{"compound": "OH⁺ + PH2 + 2e⁻ fragmentation channel of gas-phase PH2(OH) under electron impact", "method": "PBE0-D3(BJ)//ωB97X-D3(BJ)", "remark": "not checked against measurements", "thermochemical threshold Eth(0 K) [eV]": 16.60}
{"compound": "Rh(111) with adsorbed RhCl(CO)", "method": "rev-vdW-DF2", "nearest-neighbor distance from adsorbate Rh to surface Rh [Å]": 2.50, "shortest C–Rh bond length between adsorbate and surface [Å]": 1.99, "shortest Cl–Rh bond length between adsorbate and surface [Å]": 2.42, "length of the Rh–C bond in the adsorbed state [Å]": 1.98, "length of the C–O bond in the adsorbed state [Å]": 1.18, "length of the Rh–Cl bond in the adsorbed state [Å]": 2.34}
{"compound": "Si(110), each top Si atom capped by one H, after adsorption of 4.8 HCl nm⁻²", "system": "1.25 nm² surface cell", "method": "r2SCAN+rVV10", "remark": "a rebuilt layer, which a real surface needn't reach; from a provisional projection", "arithmetic mean of the Cl-Si ICOHP over added Cl atoms bonded to 1 Si [eV]": -7.16, "mean ICOBI per Cl–Si bond, added Cl with 1 Si neighbours": 0.89}
{"compound": "Cu(111) (clean surface)", "system": "reaction Co(CO)3(NO) → Co(CO)3* + NO*, 0.88 nm² supercell", "method": "r2SCAN+rVV10", "remark": "not checked against measurements; a structure isn't fully relaxed", "reaction energy before product desorption, relative to the separated reactants [eV]": -1.34}
{"compound": "decomposition of adsorbed Si(CH3)2(OC(CH3)(CHC(CH3)(O))) to adsorbed acetylacetonate and adsorbed Si(CH3)2 on Mo(110)", "system": "acac: acetylacetonate", "method": "harmonic transition-state theory on rev-vdW-DF2", "remark": "this method missed its lab check on barriers", "log10 of the forward rate constant in s⁻¹ at 200 °C": 12.1, "log10 of the forward rate constant in s⁻¹ at 300 °C": 12.2, "log10 of the forward rate constant in s⁻¹ at 400 °C": 12.4, "log10 of the reverse rate constant in s⁻¹ at 300 °C, per site at unit coverages": 8.8}
{"compound": "an extra Cl atom in amorphous Ta2N", "system": "in one cell, at the highest saddle of the easiest endless path, with nearby atoms Ta 2.34, Ta 2.38, Ta 2.46, Ta 2.48, Ta 2.57, N 2.68, Ta 2.77, Ta 2.89 Å away, without zero-point energy", "method": "RPBE on rescaled r2SCAN geometries", "remark": "not checked against measurements; for H in metallic glasses such barriers are mostly above the measured ones; a learned potential made the glass", "per-atom activation energy of the permeation coefficient with Cl2 gas as the reference state [eV]": 3.41}
{"compound": "silicon oxidation by aqueous H2O2 in the cluster approximation (Si-Si bond of SiH(SiH3)(OH)-SiH3)", "system": "concerted oxidation with 3 additional explicit waters, etchant concentration 1 mol L⁻¹", "method": "LC-ωPBE-D3(BJ)/SMD//B3LYP-D4", "remark": "this method missed its lab check; the change with temperature is unreliable; a lower path may exist", "log10 of the Eyring rate constant per bond (s⁻¹) at 80 °C and 1 M etchant": -7.5}
{"compound": "IrO(OH)⁻ formation through loss of neutral OH in DEA to gaseous IrO(OH)2", "method": "PBE0-D3(BJ)//ωB97X-D3(BJ)", "remark": "not checked against measurements", "thermochemical threshold Eth(0 K) [eV]": 1.13}
{"compound": "amorphous indium gallium oxide (1:5 In:Ga) with one O replaced by N", "system": "at an O site with original Ga–O bond lengths of 1.84, 1.84 and 1.92 Å", "method": "hybrid DFT (HSE06)", "remark": "a learned potential made the glass; not checked against measurements, and a related check on crystals missed; one site in one model; includes a lasting rearrangement of the glass", "trap level Et − Ev (−1/+1) [eV]": 2.18}
{"compound": "SiFI3(ads) on Ti5Si3(0001) with Si/Ti termination", "method": "detailed balance with unit sticking on rev-vdW-DF2", "remark": "this method missed its lab check on binding energies; some starts fell apart, so it may be short-lived", "log10 k_des(200 °C) in s⁻¹": -3.9, "log10 k_des(300 °C) in s⁻¹": -0.5, "log10 k_des(400 °C) in s⁻¹": 1.9}
{"compound": "gas-phase reaction Ti(OMe)4(SMe2) → Ti(OMe)4 + Me2S", "method": "ωB97M(2)//PBE0-D3(BJ)", "remark": "not checked against measurements", "BDE at 298 K [kJ mol⁻¹]": 34.8}
{"compound": "hcp Ru", "system": "Mg–vacancy pair moving on the Ru sublattice, path: the lowest for long-range travel", "method": "DFT-PBEsol", "remark": "a rival form or path lies close; this method missed its lab check", "volume of migration, defined as +∂Em/∂p [Å^3]": 1.5, "strain derivative of the migration barrier for biaxial strain in the (001) plane (tensile positive) [meV/%]": -67, "lowest (signed) strain coefficient of the migration energy among orientations, under uniaxial tension along [100] [meV/%]": -55, "highest change in migration barrier per unit tensile strain over all orientations, uniaxial stress along [100] [meV/%]": 36}
{"compound": "(101)-oriented α-cristobalite SiO2 with a single-silanol surface concentration of 4.9 × 10¹⁴ cm⁻²", "system": "Ge atom (bonded to 2 Cl, and to O of the surface) of intact adsorbed GeCl2, adsorbate coverage of 0.61 per nm²", "method": "HSE06 ΔSCF on r2SCAN+rVV10 geometries", "remark": "its lab check passed, but had no case like this; a 3p hole stands in for the 3d one", "germanium 3d5/2 ionisation energy referred to the adsorbate-free surface's vacuum level after calibration against a single measured line [eV]": 37.50}
{"compound": "a-Al2O3 with an OH site density of 7.2 sites/nm²", "system": "reaction Mo(CO)6 → Mo(CO)5* + CO at a full inhibitor layer of benzenethiol (bound by PhSH + OH* → C6H5S* + H2O; 2.7 per nm²), 1.11 nm² supercell", "method": "HSE06-D3(BJ)//r2SCAN+rVV10", "remark": "not checked against measurements; an unconfirmed saddle; one patch of a glass that a learned potential made; the slab has a lower form", "apparent activation energy relative to the separated reactants [eV]": 1.71, "reaction barrier from the adsorbed state [eV]": 2.68}
{"compound": "isolated system of one neutral beryllium atom and one neutral sodium atom", "system": "lowest electronic state found, classical scattering, repulsive part of the potential, vs. center-of-mass energy", "method": "scalar-relativistic r2SCAN", "remark": "not checked against measurements", "momentum-transfer cross section at 100 eV [Å²]": 1.34, "momentum-transfer cross section at 300 eV [Å²]": 0.656, "momentum-transfer cross section at 1000 eV [Å²]": 0.222, "momentum-transfer cross section at 3000 eV [Å²]": 0.0694}
{"compound": "clean amorphous InGaZnO4", "system": "Al atom (bonded to 3 C, and to O of the surface) of intact adsorbed AlMe3, adsorbate coverage of 0.86 per nm²", "method": "r2SCAN ΔSCF on r2SCAN+rVV10 geometries", "remark": "its lab check passed, but had no case like this; one small patch, and a learned potential made the glass; its calibration, in a metal, may not carry over; at best metastable, as a reacted form is lower", "aluminum 2p3/2 ionisation energy referred to the adsorbate-free surface's vacuum level after calibration against a single measured line [eV]": 78.79}
{"compound": "monoclinic HfO2", "space_group": "P21/c", "system": "Mo on Hf's site, charge -3, spin 1/2, about C1 symmetry, nucleus: O with 2 Hf at 1.95 to 1.99 Å and 1 Mo at 2.04 Å, 2.04 Å from the atom with the most spin", "method": "hybrid DFT (HSE06)", "remark": "this charge is never the stable one", "¹⁷O HFC principal value Aii (lowest in magnitude) [MHz]": 2.67, "intermediate-magnitude principal value of the ¹⁷O hyperfine tensor [MHz]": 7.52, "¹⁷O HFC principal value Aii (greatest in magnitude) [MHz]": -18.8, "core contribution to the ¹⁷O Fermi contact term [MHz]": 5.22}
{"compound": "SiCl2N(C(CH3)(NCH3))(CH3) adsorbed on Ni/Si-terminated NiSi(010) (axes b < a < c)", "method": "r2SCAN+rVV10//rev-vdW-DF2", "remark": "the same calculation in rev-vdW-DF2 missed its lab check", "formation energy relative to CH4(g), NH3(g), SiH4(g), HCl(g) and H2(g) [eV]": 0.11}
{"compound": "Ga1 N1", "space_group": "P63mc", "system": "wurtzite-type, compressed along [10-10] with transverse and shear stresses relaxed to zero", "method": "DFT (r2SCAN)", "lateral strain ε_lat normal to the plane containing the load axis and [-12-10] at 0.8% longitudinal compressive strain [%]": 0.1, "lateral strain ε_lat normal to the plane containing the load axis and [-12-10] at 2% longitudinal compressive strain [%]": 0.3, "lateral strain ε_lat normal to the plane containing the load axis and [-12-10] at 4% longitudinal compressive strain [%]": 0.5, "lateral strain ε_lat normal to the plane containing the load axis and [-12-10] at 6% longitudinal compressive strain [%]": 0.7, "lateral strain ε_lat normal to the plane containing the load axis and [-12-10] at 8% longitudinal compressive strain [%]": 0.9, "lateral strain ε_lat normal to the plane containing the load axis and [-12-10] at 10% longitudinal compressive strain [%]": 1.0}
{"compound": "the gas-phase ion-pair formation e⁻ + ZnEt(NiPr2) → Zn(NiPr2)⁻ + C2H5⁺ + e⁻", "method": "ωB97M-V//ωB97X-D3(BJ)", "remark": "not checked against measurements", "thermochemical threshold Eth(0 K) [eV]": 9.71}
{"compound": "aqueous conversion of [Hg(C2H7NO)(H2O)3]²⁺ (roughly trigonal bipyramidal, singlet, ligand bound by 1 alcohol OH and 1 amine N, protonated at coordinated alcohol O) to [Hg(C2H7NO)(H2O)2]²⁺ (seesaw, singlet, ligand bound by 1 alcohol OH and 1 amine N, protonated at coordinated alcohol O)", "system": "balanced by liquid water; ligand, in any protonation state: ethanolamine", "method": "PBE0-D3(BJ)/SMD//B3LYP-D4 with no outer waters", "remark": "not checked against measurements", "standard Gibbs energy change at 25 °C [kJ mol⁻¹]": -3.2}
{"compound": "anatase TiO2", "space_group": "I41/amd", "system": "Cr on Ti's site", "method": "DFT (r2SCAN)", "no. of unpaired electrons for defect charge +2": 0.0, "no. of unpaired electrons for defect charge +1": 1, "no. of unpaired electrons for defect charge 0": 2, "no. of unpaired electrons for defect charge -1": 3, "μ_Cr in the PAW sphere at defect charge state q = +1 [μ_B]": 1.09, "μ_Cr in the PAW sphere at defect charge state q = 0 [μ_B]": 1.84}
{"compound": "β-Si3N4(0001) (6.0 NH2/nm², 6.0 NH/nm²)", "system": "N atom (in Cl2H2NZr; bonded to 2 H and Zr) of the adsorbed product of the step N-ZrCl3* + NH3 → N-ZrCl2(NH2)* + HCl (earlier: ZrCl4 binds at N-H and loses Cl as HCl), adsorbate coverage of 0.67 per nm²", "method": "HSE06 ΔSCF on r2SCAN+rVV10 geometries", "remark": "not checked against measurements; the product may have lower forms", "ΔEB(N 1s) relative to N bound to 3 H in NH3(g) [eV]": -4.64}
{"compound": "gas-phase ion-pair formation e⁻ + GaMe(NiPr2) → GaMe⁺ + NiPr2⁻ + e⁻", "method": "B2GP-PLYP-D3(BJ)//ωB97X-D3(BJ)", "remark": "not checked against measurements", "thermochemical threshold Eth(0 K) [eV]": 8.62}